Simulation summary

LaYOs4 (space group F-43m), neutral Y vacancy, 48-atom cell | MS-B86bl | density of electronic states g(E) within roughly 0.4 eV on either side of the Fermi level 1.150 states/eV per atom
hexagonal dinickel germanide (Ni2Ge) (space group #194) | MS-B86bl | density of electronic states g(E) within roughly 0.4 eV on either side of the Fermi level 0.570 states/eV per atom
baddeleyite-type TiO2 (space group P21/c), Lu substituting for Ti, 1 in 8 | PET-OMat-S (machine-learned potential) | substitution energy 0.3 eV
triclinic ordered Sn0.6Ge0.4Se2 (space group #2), neutral Ge_Sn defect (site 2 of 2), 30-atom simulation cell, with respect to the elemental phases | HSE06+D3(BJ) (remark: doubtful: it includes the strain energy of another functional's geometry) | defect formation enthalpy ΔHf 1.0 eV
rhombohedral MgRh4Zr3 (space group #166), (11-20)-oriented surface, thickness t = 11.4 Å | r²SCAN+D3(BJ)-ATM | specific surface energy 1.7 J/m2
tetragonal BeMgP4Si2 (space group #82) | MS2 | theoretical maximum gap around the Fermi energy 1.693 eV | theoretical gap between the highest occupied and lowest unoccupied levels 1.693 eV
Nb3WSe8, neutral W-on-Nb antisite (site 3 of 3) in a sheet, 36-atom cell, from the pure elements | PBEsol | defect formation enthalpy ΔHf 0.9 eV
monoclinic NbTe6Zr2 (space group #12), two-dimensional structure, layer count 1 | HSE06+D3(BJ) (remark: doubtful: it includes the strain energy of another functional's geometry) | formation enthalpy -0.6 eV/atom
MgY2 (space group P4/mmm) | PBEsol | density of electronic states g(E) within roughly 0.4 eV on either side of the Fermi level 1.252 states/eV per atom
Co5Fe6Ni, (10-10)-oriented film, ~10 Å slab cut parallel to the {211} planes of the cubic parent structure | PBEsol | work function φ 4.4 eV
BaMg2AgZn (space group I4mm), (100) surface, 4.6 Å film | HISS (remark: doubtful) | density of electronic states g(E) within roughly 0.2 eV on either side of the Fermi level 0.483 states/eV per atom
orthorhombic BiCaRh (space group #62), (010)-oriented surface, thickness t = 4.7 Å | PET-OMat-S (machine-learned potential) | specific surface energy 0.5 J/m2
tetragonal SrTiO3 (space group I4/mcm), Ru substituting for Sr, 1 in 8 | r2SCAN | substitution energy 8.8 eV
triclinic In7O12Pb (space group #2), distant dopant pair | PBEsol (remark: doubtful) | E_int of the pair (< 0 for attraction) -0.126 eV
monoclinic Mg3Sr4Zn2 (space group #12), (110)-oriented surface, thickness t = 17.0 Å | PBEsol | theoretical VBM–CBM gap 0.0 eV
Ta3Mo2Cr3N4 (space group P4mm), neutral Mo-on-Cr antisite (14-fold site), 48-atom cell | PBEsol+DMFT | long-time d-shell moment in the paramagnet (maximum over sites) 2.059 μ_B | maximum short-time (τ = 0) d-shell moment 2.642 μ_B